Computed values

RPBE//rev-vdW-DF2 gives the reaction AlH(CH3)2* → Al(CH3)2* + H* on Al-terminated γ-TiAl(110) precovered with 3.7 CH3CH(CH3)O per nm² (in-plane cell area 1.37 nm²) (remark: this method puts whole depositions too far uphill; an adsorbed state may be short-lived; the layer rearranges into a higher form than its reference, and a lower one may exist; the search may have missed a lower arrangement of the layer) a ΔE of reaction with adsorbates at infinite separation of -0.73 eV.
rev-vdW-DF2 gives N2O adsorbate on Ru(0001) with a preadsorbed Me-amd density of 3.1 nm⁻² (1.59 nm² cell, Me-amd: N,N'-dimethylacetamidinate) (remark: a rough estimate, and no saddle) an E_barrier for adlayer penetration, from the gas phase of 0.39 eV.
HISS gives a V_O-Zr_Ga pair in β-gallium sesquioxide (space group #12) (with the Ga site 6-coordinated by O (⟨d⟩ = 2.00 Å) and the O site 3-coordinated by Ga (⟨d⟩ = 1.87 Å), net spin moment 0 μ_B at q = +1, 1 μ_B at q = 0) (remark: the pair isn't bound at some charges; from an extrapolated curve; such barriers missed their lab check, and real ones can be far lower) an E_b (Marcus), electron capture, q = +1 of 0.12 eV.
r²SCAN+rVV10 on r²SCAN geometries predicts that the recoil ejection of HfCl from the surface of m-HfO2(-111) (bare, then O exchanged for 2 Cl, 3.1/nm²) (Hf at z_top − 2.33 Å (z_top = highest atom), HfCl kicked as one unit along the outward normal with its shared ligands, bonded to the surface via 4 Hf-O, 1 Hf-Cl and 1 Cl-Hf, A = 1.31 nm², T = 0 K) (remark: not checked against measurements) has an unrelaxed binding energy of HfCl (cost of removal as a neutral unit, all atoms fixed) of 20.30 eV.
PBEsol on r²SCAN geometries predicts that interstitial vanadium diffusion in ditantalum carbide (space group #164) (remark: not checked against measurements) has an in-plane migration barrier, (001) plane of 2.86 eV, an upper bound on the barrier to 3D long-range migration, E_m of 4.21 eV and a transition-state solution energy of V, highest saddle, vs. elemental bulk V of 8.28 eV.
PBEsol + Landauer transport predicts that the hcp Ti(0001) / Al-terminated θ-CuAl2(110) junction (listed from the bottom up, matched at 3:1 surface cells, strained by up to 3%, close-packed rows parallel) (remark: the same calculation in r2SCAN missed its lab check on sharp joins of pure metals; an idealized interface; a layer is distorted or partly rebuilt; may not be converged; its magnetic state is unsure) has a spin-up specific resistance of 11.7 fΩ m² and a specific resistance of the spin-down channel of 11.6 fΩ m².
HSE06-D3(BJ)//r²SCAN+rVV10 predicts that the etch step (*N)(*O)2Si(NH2) + H2O(g) → (*N)(*O)2Si(OH) + NH3(g) (H2O replacing NH2) on non-crystalline Si2N2O with functional groups at areal densities of 1.7 nm⁻² (NH2), 3.4 nm⁻² (OH) and 3.4 nm⁻² (NH) (cleavage of the 1.71 Å bond of the Si initially coordinated by O at 1.63 and 1.64 Å and N at 1.71 and 1.72 Å, cell area 1.18 nm²) (remark: r2SCAN+rVV10 missed its lab check on barriers; its edge-sharing tetrahedra may be unusually reactive; one patch of a glass that a learned potential made; one site of one small amorphous model; the surface is metastable, as it has a lower form) has an intrinsic activation barrier (referenced to the adsorbed reactants) of 1.44 eV, an energy of the transition state with respect to the infinitely separated reactants of 0.58 eV and a reverse barrier height measured from the adsorbed product state of 1.48 eV.
optB88-vdW//rev-vdW-DF2 gives the reaction PtO(MeCp)* → PtO* + (MeCp)* on Pt(111) (remark: the same calculation in rev-vdW-DF2 missed its lab check; an adsorbate's ring lies on the surface, and has nearly left its metal; the barrier may be far too high, as the path may not begin at the reactant's lowest pose) a forward activation barrier from the adsorbed reactant of 0.64 eV.